| Formula | Symmetry | Theory | Remark | Mixing energy relative to NiAl and NiGe in the Pm3̄m structure [meV/atom] |
|---|---|---|---|---|
| AlNi₂Ge | P4/mmm | DFT (PBEsol) | doubtful: the cell and its end members may not have kept one structure | -16.15 |